Simulation summary

Q: What does a mean-field microkinetic model on r2SCAN+rVV10//rev-vdW-DF2 (worse than guessing on published processes) give for the WCl6/CH3CH(CH3)OH thermal ALD process for W on W(110) (doses: 10 Pa for 2 s then 100 Pa for 10 s, with 5 s purges) (remark: this model missed its lab check; no growth of W, with solid WCl4 favoured; that may be false, as this functional puts deposition too far uphill)?
A: The net W GPC at 100 °C is 0.00 atoms/nm².

Q: What does r2SCAN+rVV10 give for HfO2 (polar orthorhombic Pca2₁) doped with Y on 6.25% of the cation sublattice and charge-balanced by vacancies on 1.56% of O sites ((001) film at -1% biaxial strain, one quasi-random Hf30Y2O63 cell)?
A: The average AIM (Bader) charge of Hf is 2.73 e.

Task: estimate the hybrid DFT (HSE06) result for v_Zn in ZnTe (zinc telluride) (net spin 1 μB at charge -1 and 0 μB at charge -2).
Answer: offset ΔQ of the potential energy curve minima for charge states -1 and -2 3.03 amu^½ Å and largest shift in atomic position between the relaxed -1 and -2 charge states 0.13 Å

Q: What does ωB97M-V//ωB97X-D3(BJ) give for gaseous TeCl(NiPr2) (name: chloro(diisopropylamido)tellurium)?
A: The Te 5p character of the excess-electron orbital in the relaxed anion is 85 %, the Cl 3p character of the excess-electron orbital in the relaxed anion is 12 % and the root-mean-square orbital radius r_rms of the excess electron (relaxed anion) is 1.9 Å.